crystal	case	functional	workfunction [eV]
CoCu2Al	(11-20) film, about 8 Å thick, with Sn for the outermost Al	GGA-PBEsol	4.42